{"formula": "initially clean monoclinic ZrO₂(1̄11) with 10.5 HBr per nm² adsorbed", "case": "periodic surface cell, 1.33 nm² in area", "xc": "r2SCAN+rVV10", "remark": "a rebuilt layer, which a real surface needn't reach; from a provisional projection", "mean Br-Zr ICOHP (added Br bonded to 1 Zr) [eV]": -4.12, "mean Br-Zr bond order ICOBI (added Br bonded to 1 Zr)": 0.88}